Calculated properties

Task: estimate the r²SCAN+rVV10 result for an unsupported (110) nanosheet comprising 8 cationic layers of m-ZrO2 (P21/c) (pristine surface, (2×1) cell) (remark: not checked against measurements).
Answer: mean cation Bader charge in cation layer 1 (counted from the surface, mean of both faces) 2.59 e, mean cation Bader charge in cation layer 2 (counted from the surface, mean of both faces) 2.65 e, mean cation Bader charge in cation layer 3 (counted from the surface, mean of both faces) 2.67 e and mean cation Bader charge in cation layer 4 (counted from the surface, mean of both faces) 2.67 e

Task: estimate the r²SCAN+rVV10 result for a T-phase (P42/nmc) Hf0.5Zr0.5O2 (110) film with 5 layers of metal ions and vacuum on both sides (clean slab, Hf and Zr on alternating planes, indexed to a 3.6 × 3.6 × 5.2 Å bulk cell) (remark: not checked against measurements; the film left that phase as it relaxed, and what it became depends on the search).
Answer: mean cation Bader charge in cation layer 1 (counted from the face with the higher vacuum level) 2.59 e, mean cation Bader charge in cation layer 2 (counted from the face with the higher vacuum level) 2.66 e, mean cation Bader charge in cation layer 3 (counted from the face with the higher vacuum level) 2.66 e, mean cation Bader charge in cation layer 4 (counted from the face with the higher vacuum level) 2.66 e and mean cation Bader charge in cation layer 5 (counted from the face with the higher vacuum level) 2.60 e

Task: estimate the r²SCAN+rVV10 result for a free-standing (11-20) film of 5 cation layers cut from wurtzite (P63mc) AlN (bare) (remark: not checked against measurements).
Answer: mean cation Bader charge in cation layer 1 (counted from the surface, mean of both faces) 2.35 e, mean cation Bader charge in cation layer 2 (counted from the surface, mean of both faces) 2.42 e and mean cation Bader charge in cation layer 3 (counted from the surface, mean of both faces) 2.41 e

Q: What does r²SCAN+rVV10 give for an unsupported (110) nanosheet of 7 cation layers taken from cubic rock-salt ZnO (Fm-3m) (zero adsorbate coverage) (remark: not checked against measurements; it may have no barrier to the lower form; only metastable)?
A: The mean cation Bader charge in cation layer 1 (counted from the surface, mean of both faces) is 1.23 e, the mean cation Bader charge in cation layer 2 (counted from the surface, mean of both faces) is 1.30 e, the mean cation Bader charge in cation layer 3 (counted from the surface, mean of both faces) is 1.33 e and the mean cation Bader charge in cation layer 4 (counted from the surface, mean of both faces) is 1.31 e.

Q: What does r²SCAN+rVV10 give for an unsupported (100) nanosheet comprising 6 cationic layers of m-HfO2 (P21/c) (zero adsorbate coverage) (remark: not checked against measurements)?
A: The mean cation Bader charge in cation layer 1 (counted from the surface, mean of both faces) is 2.57 e, the mean cation Bader charge in cation layer 2 (counted from the surface, mean of both faces) is 2.64 e and the mean cation Bader charge in cation layer 3 (counted from the surface, mean of both faces) is 2.65 e.

Q: What does r²SCAN+rVV10 give for a free-standing (110) film of 3 cation layers cut from zinc blende (F-43m) GaN (indexed on a 4.5 × 4.5 × 4.5 Å cell, bare) (remark: not checked against measurements)?
A: The mean cation Bader charge in cation layer 1 (counted from the surface, mean of both faces) is 1.50 e and the mean cation Bader charge in cation layer 2 (counted from the surface, mean of both faces) is 1.58 e.

Task: estimate the r²SCAN+rVV10 result for a free-standing slab model of the anatase (I41/amd) TiO2 (100) surface containing 8 cation layers (2×1 surface unit cell, area 72 Å², H2O adsorbed on both sides, 7 on each) (remark: not checked against measurements).
Answer: mean cation Bader charge in cation layer 1 (counted from the surface, mean of both faces) 2.35 e, mean cation Bader charge in cation layer 2 (counted from the surface, mean of both faces) 2.36 e, mean cation Bader charge in cation layer 3 (counted from the surface, mean of both faces) 2.36 e and mean cation Bader charge in cation layer 4 (counted from the surface, mean of both faces) 2.36 e

Task: estimate the r²SCAN+rVV10 result for a free-standing (100) film of 6 cation layers cut from β (C2/m) Ga2O3 (indexed on a 12.2 × 3.0 × 5.8 Å cell, in-plane lattice relaxed, with areas as cut, bare) (remark: not checked against measurements).
Answer: mean cation Bader charge in cation layer 1 (counted from the surface, mean of both faces) 1.93 e, mean cation Bader charge in cation layer 2 (counted from the surface, mean of both faces) 1.96 e and mean cation Bader charge in cation layer 3 (counted from the surface, mean of both faces) 1.96 e